Simulation summary

Q: What does r2SCAN give for Al2As3BIn2P2 in Cm?
A: The ΔH_f is -0.31 eV/atom.

Q: What does r2SCAN give for FeNi5 in P4/mmm?
A: The bulk modulus B is 211 GPa.

Task: estimate the HSEsol result for N2SbU2 in I4/mmm.
Answer: largest atomic spin magnetic moment 1.308 μB

Task: estimate the LDA result for CoNiCu2 in P-6m2.
Answer: net magnetic moment μ 0.43 Bohr magnetons per atom